With DFT-LDA, we obtain for an isolated sheet of HfSeTe (P3m1) (thickness of 4 layers) a DOS within ~0.2 eV of E$_F$ of 0.229 states/eV per atom. Calculations on CuNiTe2 (P-3m1) with DFT (PBE) yield a DOS within ~0.2 eV of E$_F$ of 0.604 states/eV per atom, a mean Fermi speed of 6.053 10⁵ m/s, a VRH shear modulus G of 28.27 GPa, a polycrystalline Young's modulus (Hill) of 76.42 GPa, a stiffness matrix element C11 of 131.8 GPa and a stiffness matrix element C12 of 72.67 GPa. Calculations on the (100) facet of Al$_4$Cu$_3$ (C2/m) (17.4 Å thick) with r2SCAN meta-GGA yield a DOS within ~0.2 eV of E$_F$ of 0.328 states/eV per atom. Calculations on NbW4 (I4/mmm) with DFT (PBEsol) yield a DOS within ~0.2 eV of E$_F$ of 0.342 states/eV per atom. Calculations on the (10-10) facet of hcp Cu (8.7 Å thick) with DFT (PBE) yield a DOS within ~0.2 eV of E$_F$ of 0.353 states/eV per atom. With DFT (PBEsol), we obtain for a slab model of the (0001) surface of Ti (about 14 Å thick, with silver in place of the outermost titanium) a DOS within ~0.2 eV of E$_F$ of 1.010 states/eV per atom. With RPBE, we obtain for Pd (Fm-3m) a DOS within ~0.2 eV of E$_F$ of 2.110 states/eV per atom and a mean Fermi speed of 2.901 10⁵ m/s. With DFT (PBEsol), we obtain for the (100) facet of Ni$_2$Fe$_3$ (C2/m) (11.6 Å thick) a DOS within ~0.2 eV of E$_F$ of 1.059 states/eV per atom, a spin polarization near the Fermi level of -67.23 % and a largest single-site spin moment (m$_{max}$) of 2.751 μB. Calculations on the (100) facet of FeB-type ZrGe (14.0 Å thick) with DFT (PBEsol) yield a DOS within ~0.2 eV of E$_F$ of 0.515 states/eV per atom. Calculations on ordered PdGe$_{0.5}$Si$_{0.5}$ (P2$_1$) with DFT (PBEsol) yield a DOS within ~0.2 eV of E$_F$ of 0.298 states/eV per atom. Calculations on CrCS (Pmn2$_1$) with DFT (PBE) yield a DOS within ~0.2 eV of E$_F$ of 0.635 states/eV per atom. Calculations on the (11-20) surface of L11 NiCu (R-3m) (7.4 Å film) with r2SCAN meta-GGA yield a DOS within ~0.2 eV of E$_F$ of 0.755 states/eV per atom, a spin polarization near the Fermi level of -60.19 % and a largest single-site spin moment (m$_{max}$) of 0.684 μB.